{"formula": "W_Hf near the amorphous HfO₂/WSe₂ monolayer heterointerface", "case": "5.9 Å into the amorphous HfO2 from interface 1, at a site bonded to 7 O", "xc": "TASK", "remark": "one site in one model; shallow levels aren't counted", "charge state of lowest formation energy for EF at the WSe₂ monolayer VBM [e]": 2, "equilibrium charge state (EF at the 1L-WSe₂ CBM) [e]": 0.00}
{"formula": "Si(100)-(2×1), with one H on each dimer atom", "case": "band of the Ru-C stretch of CH bonded to two C and Ru (mixed with the skeletal bend at CH bonded to two C and Ru; one mode per cell) at the reacting site after the step Si-H* + Ru(EtCp)(dmpd) → Si-Ru(EtCp)* + Hdmpd (dmpd = 2,4-dimethylpentadienyl), 1.2 nm² cell", "xc": "PBEsol", "remark": "not checked against measurements; the product may have lower forms", "IIR per cell (E ⊥ surface) [km/mol]": 0.1}
{"formula": "a-Ga-Zn-O (cation ratio Ga:Zn = 1:1)", "case": "O atom (bonded to 2 Ga and 2 Zn; to 2 Ga and 1 Zn without the defect; 3.90 Å from the defect) at an O vacancy (charge +2; the missing O was bonded to 2 Ga and 1 Zn; nearest metals Zn at 1.8 Å, Ga at 2.0 Å, Ga at 2.4 Å, Ga at 3.0 Å and Zn at 3.2 Å)", "xc": "r2SCAN", "remark": "such values missed their lab check; a learned potential made the glass", "¹⁷O quadrupolar coupling constant C_Q [MHz]": 2.46, "η (EFG)": 0.68}
{"formula": "vacant O site near the amorphous SiO₂/monolayer MoS₂ interface", "case": "5.1 Å into the amorphous SiO2 from interface 1, at a site bonded to 2 Si, Fermi level at the VBM of monolayer MoS2, against O2 molecules", "xc": "HISS", "remark": "one site in one model; not checked against measurements", "ΔEf, charge state +1 [eV]": 5.72, "ΔEf, charge state 0 [eV]": 5.33}
{"formula": "antipolar Pbca-HfO₂ with 6.25% of the host cations replaced by scandium and 6.25% by phosphorus", "case": "stress-free, one quasi-random Hf28Sc2P2O64 cell", "xc": "HSE06 on r²SCAN+rVV10 geometries", "remark": "not checked against measurements", "total energy difference with respect to the polar Pca2_1 polymorph [meV per formula unit]": 13.2}
{"formula": "amorphous La2Hf2O7", "case": "reaction La-O + HCl → La-Cl + H-O of one molecule with one La-O bond, at one 2.41 Å bond picked for a low transition state and for a low product, with the attacked La bonded to 6 O, and the leaving O to 1 Hf and 2 La at angles of 86° and 117° to the bond", "xc": "PBE0-D3(BJ) on r²SCAN+rVV10 geometries", "remark": "a learned potential made the glass", "calculated Eg (Γ point, unreacted cell without the molecule) [eV]": 6.05}
{"formula": "exit-channel complex of the gas-phase MoF₅ + AlI₃ → MoF₄I + AlFI₂ ligand exchange", "case": "doublet", "xc": "PW6B95-D3(BJ)//ωB97X-D3(BJ)", "remark": "not checked against measurements", "relative enthalpy at 298 K (vs. separated reactants) [kJ mol⁻¹]": -193.3}
{"formula": "α-quartz silica", "sg": "No. 154", "case": "Naᵢ-Hf_Si complex, in its lowest form at each charge", "xc": "HSE06", "remark": "not checked against measurements", "Ω_rel for q = +1 with EF at the valence-band maximum [Å^3]": 38.3, "relaxation volume ΔV_rel of the +1 charge state, Fermi energy at the conduction band edge [Å^3]": 55.1, "strain derivative of the defect formation energy, dE_f/dε, for biaxial tension in the (001) plane, q = +1, EF at the VBM [meV/%]": -152, "strain derivative of the defect formation energy for uniaxial stress along [100] (tensile strain positive), charge state +1, EF at the VBM, minimum over defect orientations [meV/%]": -108, "max ∂E_form/∂ε for [100] uniaxial stress, tension positive, maximum taken over orientations, charge state q = +1, εF = VBM [meV/%]": -4}
{"formula": "HfO₂ on In₃GaZn₂O₈ (both amorphous)", "case": "O atom (bonded to 1 Zn at 2.01 Å and 3 In at 2.15 to 2.27 Å; 1.5 Å from the defect's centre; 3.4 Å into the amorphous In3GaZn2O8 from the interface) at an O vacancy (charge 0; 4.0 Å into the amorphous In3GaZn2O8 from the interface) in a stack", "xc": "r²SCAN ΔSCF on HSE06 geometries", "remark": "atoms' shifts narrowly missed their lab check; one small model of the interface; includes a wider rearrangement of the stack; atoms move off their sites; the defect has rebonded away from its first site", "O 1s XPS peak shift toward higher binding energy from the average position inside the amorphous In₃GaZn₂O₈ before the defect is introduced [eV]": -0.14}
{"formula": "interstitial F atom beneath the Rh(100) surface", "case": "the most weakly bound atom of an adsorbed layer of 10.4 F atoms/nm² (6 per cell), with the others left on the surface, most stable site up to 2.15 Å deep", "xc": "r²SCAN+rVV10 on rescaled rev-vdW-DF2 geometries", "remark": "the same calculation in rev-vdW-DF2 missed its lab check on pure metals; metastable, as a structure with another adatom moved lies lower", "energy with respect to surface-adsorbed F [eV]": 2.53}
{"formula": "amorphous mixed oxide of indium, gallium and zinc in the atomic proportions 2:1:2", "case": "Zn atom (bonded to 4 O and 1 H; to 5 O without the defect; 1.67 Å from the defect) at an O vacancy holding one H (charge -1; as H on metal; the missing O was bonded to 1 Ga and 3 Zn; nearest metals Zn at 1.7 Å, Ga at 2.1 Å, Zn at 2.5 Å, Zn at 2.8 Å and In at 2.8 Å)", "xc": "r2SCAN", "remark": "such values missed their lab check; a learned potential made the glass; it may ionize in a larger cell; metals trap two of the electrons, and in HSE06 such forms are almost never as stable as charge +1", "⁶⁷Zn quadrupole coupling constant (C_Q) [MHz]": 24.3, "η (EFG)": 0.55}
{"formula": "tantalum nitride", "sg": "No. 187", "case": "mode I cleavage on (101̄0), WC-type structure, cut between atomic planes 1.70 Å apart, with N outermost on one side and Ta on the other", "xc": "r²SCAN+rVV10 on r²SCAN geometries", "remark": "not checked against measurements; the clean faces are a reconstruction, which may need heat to form", "relaxed work of separation W_sep in the 1×1 surface cell (both surfaces combined) [J/m2]": 4.96}
{"formula": "H₂* → 2 H* on silicon-terminated CoSi₂(111) precovered with 9.9 chlorine atoms per square nanometre", "case": "1.12 nm² cell", "xc": "r²SCAN+rVV10//rev-vdW-DF2", "remark": "the same calculation in rev-vdW-DF2 missed its lab check on clean surfaces' barriers; the layer has a lower arrangement that the search missed; the barrier may be too high, as the path starts above the reactants' lowest state; the surface itself rearranges; counts from the reactant's rearranged layer; the top may be too high, as its layer is in a higher form than the reactant's; may include a further rebuilding of the surface; DFT didn't follow the whole path", "ETS relative to the gas-phase reactant [eV]": 1.58}
{"formula": "disilicon dinitride oxide", "sg": "No. 36", "case": "P_Si-C_N complex, charge -1, spin 1/2, about C1 symmetry, nucleus: O with 1 Si at 1.63 Å and 1 P at 1.74 Å, 1.74 Å from the atom with the most spin", "xc": "PBEsol on HSE06 geometries", "remark": "this charge is never the stable one", "¹⁷O isotropic hyperfine coupling constant [MHz]": -109, "axial component of the ¹⁷O hyperfine tensor, (A∥ − A_iso)/2 [MHz]": -23.1, "e²qQ/h for ¹⁷O [MHz]": -4.99, "Voronoi atomic spin population ρ [electrons]": 0.158}
{"formula": "rhombohedral perovskite LaAlO₃", "case": "Al-site Bi, charge +2, atom: O with 1 Al at 1.89 Å, 1 Bi at 2.03 Å and 4 La at 2.51 to 3.11 Å, 2.0 Å from the defect", "xc": "HSE06 ΔSCF on r²SCAN geometries", "remark": "such values missed their lab check", "ΔEB(O 1s) relative to the perfect crystal [eV]": 1.07}
{"formula": "bare (101) surface of anatase TiO₂", "case": "C atom (in C3H7O; bonded to H, O and 2 C) of the adsorbed product of the step Ti(OiPr)4 → Ti(OiPr)3* + OiPr*, coverage 0.86 per nm²", "xc": "r²SCAN ΔSCF on r²SCAN+rVV10 geometries", "remark": "not checked against measurements; the product may have lower forms", "core-level C 1s binding-energy shift (relative to C bonded to H, O and 2 C in gaseous Ti(OiPr)4) [eV]": -0.09, "initial-state part of the C 1s shift (relative to C bonded to H, O and 2 C in gaseous Ti(OiPr)4) [eV]": 1.14, "final-state (screening) part of the C 1s shift (relative to C bonded to H, O and 2 C in gaseous Ti(OiPr)4) [eV]": -1.23}
{"formula": "H₃O⁺-assisted acid hydrolysis of the Ge-Ge σ bond in GeH(GeH₃)₂-GeH₃ in water (cluster model of germanium)", "case": "3 further explicit waters, etchant at 1 mol/L, dissociative path", "xc": "ωB97M-V/SMD//B3LYP-D4", "remark": "this method missed its lab check; ωB97M-V's barriers for Ge and SiGe are far above those from measured etch rates", "electronic part (gas phase) of the Gibbs activation barrier at 25 °C [kJ mol⁻¹]": 118.2, "continuum solvation correction ΔΔG_solv to the free-energy barrier at 25 °C [kJ mol⁻¹]": 26.1, "ΔZPE‡ at 25 °C [kJ mol⁻¹]": -5.0, "thermal enthalpy term ΔH‡_therm of the Gibbs energy of activation at 25 °C [kJ mol⁻¹]": 0.5, "−TΔS contribution to ΔG‡ at 25 °C [kJ mol⁻¹]": 53.2}
{"formula": "reaction SiH₂I₂* → SiHI₂* + H* on Si-terminated NbSi₂(101̄2) precovered with 7.8 CH₃ per nm²", "case": "1.53 nm² cell", "xc": "optB88-vdW//rev-vdW-DF2", "remark": "not checked against measurements; the surface itself rearranges; an adsorbed state may be short-lived; it may split as it lands; the layer rearranges into a higher form than its reference, and a lower one may exist; an adsorbate has partly split; may include a further rebuilding of the surface", "reaction energy E_rxn, non-interacting separate adsorbates [eV]": -0.13}
{"formula": "MoS₂ monolayer with an H adatom density of 5.7 nm⁻²", "case": "reaction 1/2 H2(g) → H(surface), 1.40 nm² cell", "xc": "HSE06//r²SCAN+rVV10", "remark": "not checked against measurements; a rebuilt layer, which a real surface needn't reach", "mean reaction energy between zero coverage and this coverage [eV]": 1.07, "ΔEr averaged over the coverage interval starting at 2.9 nm⁻² and ending at this coverage [eV]": 1.06}
{"formula": "wurtzite ZnO with 25% Cd on the cation sublattice", "case": "(0001) film at 0% biaxial strain, one quasi-random Zn36Cd12O48 cell", "xc": "r²SCAN+rVV10", "ECN of Zn": 4.0, "mean bond distance of Zn to its bonded neighbours [angstrom]": 1.973, "ECN of Cd": 4.0, "mean bond distance of Cd to its bonded neighbours [angstrom]": 2.177, "ECN of O": 3.8, "mean bond distance of O to its bonded neighbours [angstrom]": 2.004}
{"formula": "the aqueous cleavage of the Si-O bond of Si(OH)2F-OSiH3 (a cluster model of SiO2) by H3PO4", "case": "no further explicit waters, etchant at 1 mol/L, associative path", "xc": "ωB97M-V/C-PCM//B3LYP-D4", "remark": "this method missed its lab check", "Gibbs free energy of the reactant complex relative to the separated reactants at 25 °C [kJ mol⁻¹]": 11.4, "ΔG_TS1 relative to the sum of the isolated reactants (Si–O bond making, T = 25 °C) [kJ mol⁻¹]": 36.3, "Gibbs energy change from the separated reactants to the first intermediate (adduct) at 25 °C [kJ mol⁻¹]": 30.7, "G(TS2) − G(separated reactants) for H transfer at 25 °C [kJ mol⁻¹]": 58.0, "relative Gibbs energy of the adduct INT2 (25 °C, separated reactants as zero) [kJ mol⁻¹]": 52.4, "ΔG(TS3, Si–O cleavage) vs. separated reactants at 25 °C [kJ mol⁻¹]": 53.0}
{"formula": "gaseous SOF2", "case": "name: thionyl fluoride", "xc": "G0W0@ωB97X-D3(BJ)//ωB97X-D3(BJ)", "remark": "not checked against measurements", "EB of occupied level 8 (numbered from the HOMO, degenerate levels grouped) [eV]": 20.2, "EB of occupied level 9 (numbered from the HOMO, degenerate levels grouped) [eV]": 23.8, "EB of occupied level 10 (numbered from the HOMO, degenerate levels grouped) [eV]": 34.0, "EB of occupied level 11 (numbered from the HOMO, degenerate levels grouped) [eV]": 38.6, "EB of occupied level 12 (numbered from the HOMO, degenerate levels grouped) [eV]": 40.1}
{"formula": "the reaction SiH2Cl2* → SiH2Cl* + Cl* on Si-terminated tetragonal WSi2(112) precovered with 6.4 Br per nm²", "case": "1.24 nm² cell", "xc": "rev-vdW-DF2", "remark": "this method missed its lab check on clean surfaces' barriers; the surface itself rearranges; the layer rearranges into a higher form than its reference, and a lower one may exist; the layer has a lower arrangement that the search missed", "reverse activation energy relative to the separately adsorbed products [eV]": 1.81}
{"formula": "ZrCl₄ adsorbed on hydroxylated MgO(111), with 13.1 bridging OH per nm²", "case": "coverage 1.09 per nm², intact", "xc": "RPBE-D3//r²SCAN+rVV10", "remark": "not checked against measurements", "adsorption energy (negative if bound) [eV]": -2.36}
{"formula": "Al(CH3CH(CH2)CH3)2(acac) adsorbed on Al-terminated NiAl(100)", "case": "acac: acetylacetonate", "xc": "optB88-vdW//rev-vdW-DF2", "remark": "the same calculation in rev-vdW-DF2 missed its lab check", "adsorption energy E_ads (negative = bound) [eV]": -3.62, "E_form using solid Al and CH₄, H₂O and H₂ gases as references [eV]": 4.51}
{"formula": "reaction HfCpCl* → Hf(Cp)* + Cl* on Hf/N-terminated HfN(100)", "xc": "harmonic transition-state theory on rev-vdW-DF2", "remark": "this method missed its lab check on barriers", "log10 of the forward rate constant in s⁻¹ at 200 °C": 0.3, "log10 of the forward rate constant in s⁻¹ at 300 °C": 2.5, "log10 of the forward rate constant in s⁻¹ at 400 °C": 4.1, "common logarithm of the rate constant of the back reaction in s⁻¹ per site, at 300 °C and unit coverages": 8.7}
{"formula": "reaction AlCpCl2* → AlCl2* + (Cp)* on Al/Cu-terminated θ-CuAl2(101)", "xc": "optB88-vdW//rev-vdW-DF2", "remark": "this method puts whole depositions too far uphill", "reaction energy E_rxn, non-interacting separate adsorbates [eV]": 0.25}
{"formula": "gaseous CuEt", "case": "name: ethylcopper", "xc": "binary-encounter-Bethe (BEB) theory on G0W0 levels//ωB97X-D3(BJ)", "remark": "not checked against measurements", "electron-impact TICS at 70 eV [Å²]": 10.4, "electron-impact TICS at 100 eV [Å²]": 10.5, "electron-impact TICS at 200 eV [Å²]": 9.06, "electron-impact TICS at 500 eV [Å²]": 5.92, "electron-impact TICS at 1000 eV [Å²]": 3.80}
{"formula": "ruthenium", "sg": "No. 194", "case": "randomly distributed substitutional Re on Ru sites, 6.2 per 100 lattice sites", "xc": "LDA on PBEsol geometries", "density of states at the Fermi level [states/(eV atom)]": 0.81}
{"formula": "BPSG with an atomic ratio B:P:Si = 3:2:14 (modeled as Si₂₈B₆P₄O₇₅)", "case": "reaction B-O + HBr → B-Br + H-O of one molecule with one B-O bond, at one 1.37 Å bond picked for a low transition state, with the attacked B bonded to 3 O, and the leaving O to 1 B and 1 Si at an angle of 118° to the bond", "xc": "r²SCAN on r²SCAN+rVV10 geometries", "remark": "not checked against measurements; the glass is a bond-switching model", "energy of the molecular precursor state relative to the gas-phase molecule plus the empty glass [eV]": -0.11}
{"formula": "Ir", "sg": "Fm-3m", "case": "free-standing 5.01 nm thick (100) film, 26 atomic layers", "xc": "r2SCAN", "density of states at the Fermi level [states/(eV atom)]": 0.926}
{"formula": "gas-phase reaction BI₂CH₃ + HI → BI₃ + CH₄", "xc": "ωB97M-V//ωB97X-D3(BJ)", "κ_Eckart (highest TS, 100 °C)": 1.7, "κ_Eckart (highest TS, 200 °C)": 1.4, "κ_Eckart (highest TS, 300 °C)": 1.2, "κ_Eckart (highest TS, 400 °C)": 1.2}